Calculated properties

[r2SCAN] tetragonal GaRh2Ti (space group I4/mmm) (remark: doubtful): polarization-averaged intraband plasma energy = 4.515 eV, Drude plasma frequency for light polarized in the basal plane = 1.405 eV, bulk resistivity × MFP, basal plane = 144.8 10⁻¹⁶ Ω m²
[r2SCAN] tetragonal Al4GaZn (space group P4/mmm): polarization-averaged intraband plasma energy = 10.81 eV, Drude plasma frequency for light polarized in the basal plane = 11.26 eV, Drude plasma energy ħω_p along the c axis = 9.843 eV, ρ0λ averaged over transport directions = 6.549 10⁻¹⁶ Ω m², bulk resistivity × MFP, basal plane = 6.090 10⁻¹⁶ Ω m², ρ0λ along c = 7.709 10⁻¹⁶ Ω m²
[r2SCAN] rhombohedral IrNi3Ti2 (space group R-3m) (remark: doubtful): polarization-averaged intraband plasma energy = 3.095 eV, Drude plasma frequency for light polarized in the basal plane = 3.016 eV, Drude plasma energy ħω_p along the c axis = 3.247 eV
[PBEsol] cubic CuPtTaZn (space group F-43m) (remark: doubtful: two programs disagree under PBEsol): polarization-averaged intraband plasma energy = 1.998 eV
[PBEsol] Ti2TaCu3 (space group Pmmm) (remark: doubtful): polarization-averaged intraband plasma energy = 5.969 eV
[PBEsol] monoclinic Mo5W (space group C2/m): polarization-averaged intraband plasma energy = 8.256 eV, ρ0λ averaged over transport directions = 6.463 10⁻¹⁶ Ω m²
[r2SCAN] tetragonal NbTi3Zn2 (space group P4/mmm): polarization-averaged intraband plasma energy = 4.139 eV, Drude plasma frequency for light polarized in the basal plane = 4.751 eV, Drude plasma energy ħω_p along the c axis = 2.500 eV, ρ0λ averaged over transport directions = 9.825 10⁻¹⁶ Ω m², bulk resistivity × MFP, basal plane = 7.511 10⁻¹⁶ Ω m², ρ0λ along c = 25.59 10⁻¹⁶ Ω m²
[PBEsol] cubic CuNi4W (space group F-43m): polarization-averaged intraband plasma energy = 3.171 eV, ρ0λ averaged over transport directions = 10.94 10⁻¹⁶ Ω m², Hill-averaged Poisson ratio = 0.302, longitudinal sound speed in the polycrystalline material = 5.867 km/s, polycrystalline transverse sound velocity = 3.122 km/s, Debye temperature derived from elastic moduli = 462.0 K